We ran PBEsol on perovskite-type LaErO3 (Pnma, relaxed to zero stress, pseudocubic a ≤ b ≤ c, monodomain, T = 0 K, strain held fixed) and found that its static relative permittivity ε_r (lowest principal value) is 28.8, its principal static dielectric constant ε_2 (ε_1 ≤ ε_2 ≤ ε_3) is 32.7 and its max. principal static k-value is 50.6.